Computed values

[r2SCAN] antipolar Pbca-Hf0.5Zr0.5O2 with 12.5% of the host cations replaced by tellurium, stress-free, one quasi-random Hf14Zr14Te4O64 cell (remark: not checked against measurements): energy relative to the polar o-phase (Pca2_1) = 12.7 meV per formula unit
[r2SCAN+rVV10//rev-vdW-DF2] the reaction Al(N(CH3)2)3* + RuF5* → Al(N(CH3)2)3F* + RuF4* on Al-terminated RuAl(100) (remark: this method puts whole depositions too far uphill): ΔrE for separately adsorbed species = -2.14 eV
[LDA] rutile TiO2 with 1 Ge for Ti in 8 formula units, stress-free, space group C2/m, the ideal rutile cell's axes a ≤ b (remark: the same calculation in r2SCAN+rVV10 missed its lab check; undoped rutile TiO2 comes out much too soft): soft phonon frequency for polarization along a = 82 cm-1, b-axis soft-mode frequency = 82 cm-1, c-axis soft-mode frequency = 110 cm-1, relative weight of the soft mode in the phonon part of the permittivity (E ∥ a) = 0.18, ratio of the soft-mode dielectric strength to the ionic permittivity along b = 0.18, soft-mode fraction of the ionic dielectric tensor component ε_ion,cc = 0.39
[ωB97M(2) with measured sublimation enthalpies and rev-vdW-DF2's formation energy of the solid] reaction Ta(CH3)3Cl2(g) + 25/2 SiH2Cl2(g) → TaSi2(s) + 15/2 SiHCl3(g) + 3 SiH3CH3(g) + 2 H2(g) + 9/2 HCl(g) (remark: the same calculation in ωB97M-V missed its lab check): heat of reaction at 298 K (ΔH) = -0.34 eV
[PBEsol] wurtzite Al0.67Sc0.33N alloyed with Zn at 8.33% of the metal sites and O at 8.33% of the non-metal sites, stress-free, one quasi-random Al28Sc16Zn4N44O4 cell, single domain (remark: the same calculation in r2SCAN+rVV10 missed its lab check): piezoelectric charge constant d33 = 39.5 pm/V, piezoelectric charge constant d31 = -13.3 pm/V, piezoelectric charge constant d15 = -2.3 pm/V, d33,f with in-plane substrate clamping, along c = 19.06 pm/V
[r2SCAN+rVV10] amorphous Si4O5N2, one Xe atom, at one cell's bottleneck, in a ring of 7 Si, 2 N and 5 O atoms, centred 1.6 Å from the nearest atom of the undisturbed glass, closest contact Xe to O 2.56 Å (remark: not checked against measurements; a learned potential made the glass): Ea for permeation (highest transition state on the easiest route through the glass vs. the free gas) = 5.43 eV, bottleneck energy of the easiest diffusion path through the glass, relative to the most stable site = 4.86 eV, ΔZPE (permeation barrier) = 0.02 eV
[r2SCAN+rVV10] polar orthorhombic (Pca21) ZrO2 with Be on 3.12% of the cation sites and compensating vacancies on 1.56% of the O sites, (111) film at +2% biaxial strain, one quasi-random Zr31BeO63 cell, single domain, axis 1 the long one and 3 along the polarization as counted from fluorite: electronic (clamped-ion) part of the piezoelectric coefficient e33 = 0.57 C/m2, internal-strain part of the piezoelectric stress constant e33 = -2.58 C/m2, clamped-ion elastic constant C33 = 418 GPa
[ωB97M-V//PBE0-D3(BJ)] the gas-phase reaction Mg(iPr-fmd)2 → Mg(iPr-fmd) + iPr-fmd, iPr-fmd: N,N'-diisopropylformamidinato (remark: not checked against measurements): enthalpy of bond dissociation at 298 K = 451.6 kJ mol⁻¹, reaction free energy at 298 K and 1 bar = 388 kJ mol⁻¹, reaction free energy at 500 K and 1 bar = 342 kJ mol⁻¹, reaction free energy at 700 K and 1 bar = 296 kJ mol⁻¹
[r2SCAN] ZrO2 (Pca2₁) doped with Ce at 12.5% of the cation sublattice, (111) film at 0% biaxial strain, one quasi-random Zr28Ce4O64 cell (remark: not checked against measurements): unit-cell edge length a = 5.320 Å, b-axis length = 5.127 Å, cell length c = 5.160 Å
[RPBE + defect scattering theory] cubic Al3Sc (space group Pm-3m, no. 221), hafnium replacing aluminum (HfAl) (remark: not checked against measurements): dρ_0/dc (c → 0) = 30.3 μΩ cm per at.%
[harmonic transition-state theory on RPBE//rev-vdW-DF2] reaction MoH2(EtCp)2* → MoH2(cyclo[C(CHCH3)CHCHCHCH])(EtCp)* + H* on Mo(110) (remark: it probably has a faster way to split): lg(k_fwd/s⁻¹) at 200 °C = 8.8, lg(k_fwd/s⁻¹) at 300 °C = 9.5, lg(k_fwd/s⁻¹) at 400 °C = 10.0, common logarithm of the rate constant of the back reaction in s⁻¹ per site, at 300 °C and unit coverages = 6.8, common logarithm of the reaction probability per molecule striking the surface from the gas at 300 °C = 0.0
[B2GP-PLYP-D3(BJ)//ωB97X-D3(BJ)] dissociative attachment process e + BH(CO) → H⁻ + B(CO) in the gas phase (remark: not checked against measurements): thermochemical threshold at 0 K = 3.89 eV
[r2SCAN ΔSCF] wurtzite GaN (space group P63mc), P on N's site next to interstitial Ga, charge +1, atom: Ga with 2 N at 1.90 to 2.18 Å, 4 Ga at 2.24 to 2.62 Å and 1 P at 2.32 Å, part of the defect (remark: such values missed their lab check, which had only other elements): EB(Ga 2p) − EB(Ga 2p, perfect crystal) = 0.43 eV, initial-state component of the gallium 2p XPS chemical shift, referenced to the defect-free host = 1.07 eV, final-state contribution to the Ga 2p core-level shift relative to the perfect crystal = -0.64 eV
[optB88-vdW//r2SCAN+rVV10] bare Ru(0001), reaction Hf(NO3)4 → HfN4O12* (with its ring open) at a full inhibitor layer of acetylacetone (enol) (bound by Hacac → C5H7O2* + ½ H2; 2.5 per nm²), less one molecule per cell,, 1.57 nm² cell (remark: not checked against measurements; other bonds change too): apparent activation energy relative to the separated reactants = -4.48 eV, energy change of reaction from isolated reactants to adsorbed products = -5.75 eV
[HSE06 on r2SCAN geometries] In-Ga-Zn oxide (amorphous, 3:1:1 metal atomic ratio), O atom (bonded to 2 In and 2 Zn at 1.93 to 2.19 Å), defect-free, quenched sample 3 (remark: such values missed their lab check; a learned potential made the glass): C_Q(¹⁷O) = -2.56 MHz
[rev-vdW-DF2] surface dissociation step SiH3F* + * → SiH3* + F* on Ni/Si-terminated NiSi(111): F-Si separation at the saddle point for the dissociating bond = 1.85 Å, magnitude of the imaginary vibrational wavenumber at the saddle point, slab kept rigid = 321 cm-1, transition-state net Bader charge of the adsorbate = -0.30 e, zero-point energy correction to the forward activation energy = -0.03 eV
[ωB97M-V/C-PCM//B3LYP-D4] the aqueous cleavage of the Si-O bond of Si(OH)3-OSi(OH)3 (a cluster model of SiO2) by HF with HCl, 3 further explicit waters, etchant at 1 mol/L, its parts already together, associative path (remark: this method missed its lab check; in ωB97M-V/SMD it lies below a neighboring minimum, so is no barrier from that side): ΔG‡(TS2, H transfer) measured from the separated reactants at 25 °C = 25.7 kJ mol⁻¹
[r2SCAN-D4//rev-vdW-DF2] gaseous AlC9F6H16NO2 in the saturated vapor over solid Al2(C7H10F6NO2)2(Me)4 (C7H10F6NO2 has SMILES COCCNCC([O-])(C(F)(F)F)C(F)(F)F), molecular crystal, space group P21/c, 2 formula units per primitive cell, hypothetical packing copied from the In analogue (remark: the same calculation in rev-vdW-DF2 missed its lab check on differences between like compounds; melting and decomposition are ignored; this method overstates metal-organics' vapor pressures, on average over tenfold): equilibrium mole fraction at the temperature corresponding to a vapor pressure of 1 mmHg = 1
[r2SCAN with HSE06 band edges] wurtzite InN, oxygen interstitial (O(i)), with the pure elements as reservoirs (remark: an unsure finite-size correction; a lower state may be missing; not checked against measurements): midgap formation energy = 0.19 eV, favoured charge state with the Fermi energy at the middle of the band gap = 1 e
[rev-vdW-DF2] reaction hfac* → CHC(CF3)O* + CF3CO* on Rh(211), hfac: hexafluoroacetylacetonate: dTS(C–C) of the breaking bond = 1.90 Å, magnitude of the imaginary vibrational wavenumber at the saddle point, slab kept rigid = 390 cm-1, transition-state net Bader charge of the adsorbate = -0.95 e, zero-point energy correction to the forward activation energy = -0.07 eV
[DD-r2SCAN] baddeleyite-type HfO2, lithium replacing hafnium (LiHf), net spin 2 μB at charge +1 and 1 μB at charge 0 (remark: the same atoms are lower as another defect; the host also self-traps holes; such values missed their lab check): vertical valence-band-to-defect transition energy, initial charge +1 = 2.67 eV
[ωB97M-V//r2SCAN+rVV10] amorphous SiO2 with 4.1 OH per nm², reaction WF6 → WF5* + F* at a full inhibitor layer of acetic acid (bound by AcOH + OH* → C2H3O2* + H2O; 3.4 per nm²), 1.45 nm² cell (remark: not checked against measurements; one patch of a glass that a learned potential made; other bonds change too; the slab has a lower form): energy change of reaction from isolated reactants to adsorbed products = -0.16 eV
[r2SCAN] RhAl (space group Pm-3m), Cl migration by the interstitial mechanism, at the highest saddle for diffusion in three dimensions, Cl next to 4 Al and 2 Rh (remark: rough, from a coarse k-mesh): Ω_rel = 27.4 Å^3
[rev-vdW-DF2] elementary step CHCHCHCHC(CH)O* + O* → CHCHCHCHC(C)O* + OH* on Ir(211) (remark: not checked against measurements): ΔrE for separately adsorbed species = 0.16 eV
[RPBE//rev-vdW-DF2] CH3CH* ⟶ CH2CH* + H* at the Si-terminated (011) facet of RhSi (MnP structure type, lattice constants b < a < c) (remark: not checked against measurements): ΔrE for separately adsorbed species = 0.10 eV
[r2SCAN+rVV10] a shorted capacitor of polar (Pca21) Hf0.5Zr0.5O2 (001) between Mo(110) electrodes, 8 cation planes thick, ordered alloy, bcc Mo strained to fit the film, single domain, polarization counted from cubic fluorite, with Si in place of all the outermost cations at its top interface, polarized toward the top interface (remark: the same calculation in HSE06 missed its lab check; an interface reacted): electron barrier Φe at the interface with negative bound polarization charge = 1.52 eV, electron SBH at the interface on the head side of the polarization vector = 0.86 eV, hole Schottky barrier height with polarization pointing away from the interface = 3.07 eV, p-type Schottky barrier with polarisation pointing towards the interface = 3.73 eV
[r2SCAN] rock salt AlN with Ca on 16.7% of the cation sites and Zr on 16.7% of the cation sites, stress-free, one quasi-random Al32Ca8Zr8N48 cell (remark: the same calculation in r2SCAN+rVV10 missed its lab check): energy relative to the wurtzite-type (B4) structure = 261.7 meV per formula unit
[ωB97X-D3(BJ)] gaseous Ti(NEt2)⁺, triplet, rearranged, cation of: (diethylamido)titanium: interatomic distance d(Ti-N) = 1.840 Å
[HSE06 on r2SCAN geometries] In-Ga-Zn oxide (amorphous, 3:1:2 metal atomic ratio), Ga atom (bonded to 4 O; 3.53 Å from the defect) at an O vacancy holding one H (charge +1; as H on metal; the missing O was bonded to 2 In, 1 Ga and 1 Zn; nearest metals Zn at 1.8 Å, In at 2.0 Å, In at 2.1 Å, Ga at 2.8 Å and Ga at 3.5 Å) (remark: such values missed their lab check; a learned potential made the glass): ⁷¹Ga C_Q = 19.4 MHz
[PBE0-D3(BJ)//ωB97X-D3(BJ)] gas-phase dipolar dissociation e⁻ + MnCl(CO) → MnCl⁻ + CO⁺ + e⁻ (remark: not checked against measurements): thermochemical threshold at 0 K = 13.51 eV
[rev-vdW-DF2] an adlayer of acac on Ru/Si-terminated CsCl-type RuSi(110), 0.97 nm² cell, acac: acetylacetonate: electron work function at a surface coverage of 4.1 nm⁻² = 3.76 eV, mean Bader partial charge summed over each adsorbate, at 4.1 adsorbates per square nanometer = -0.85 e, electron work function at a surface coverage of 5.1 nm⁻² = 4.61 eV, mean Bader partial charge summed over each adsorbate, at 5.1 adsorbates per square nanometer = -0.76 e
[r2SCAN] interstitial H in amorphous In-Ga oxide (In:Ga = 1:1), charge +1, as a hydroxyl whose O is bonded to In at 2.07 Å, In at 2.18 Å, with the next O 1.77 Å from H (remark: a learned potential made the glass; this method's wavenumbers just missed their lab check): harmonic wavenumber of the O–H stretching mode = 3382 cm-1, O–H bond length = 0.982 Å, Bader charge on H = 0.61 e